| Compound | Symmetry | Case | Theory | Remark | Result |
|---|---|---|---|---|---|
| Al$_2$Ga$_2$P$_3$Sb | C2, #5 | - | SG4 | - | longitudinal sound velocity v$_l$ (polycrystalline) 5.870 km/s; v$_t$ (polycrystal) 3.294 km/s; elastic Debye temperature θ$_D$ 389.6 K |
| CuZrHf$_2$ | P4/mmm, #123 | - | r2SCAN | - | average DOS within approximately ±0.2 eV of the Fermi level 0.768 states/eV per atom; mean Fermi speed 2.805 10⁵ m/s; directionally averaged bare plasma frequency 3.078 eV; free-carrier plasma energy in the ab plane 3.440 eV; free-carrier plasma energy in the c direction 2.182 eV; mean ρ$_0$ × λ over crystal directions 19.27 10⁻¹⁶ Ω m² |
| Rh$_4$Ti$_2$SiGe | Cmmm, #65 | biaxial ε$_∥$ = +1.5%, (001) plane | PET-OMat-S (machine-learned potential) | without LO-TO splitting | highest phonon wavenumber at q = 0 (without LO–TO splitting) 309 cm-1 |
| vacancy-ordered double perovskite cesium tellurium chloride | Fm$\bar{3}$m, #225 | - | PBEsol | - | Poisson's ratio ν$_H$ in the Hill approximation 0.265; longitudinal sound velocity v$_l$ (polycrystalline) 2.332 km/s; v$_t$ (polycrystal) 1.319 km/s; elastic Debye temperature θ$_D$ 138.3 K |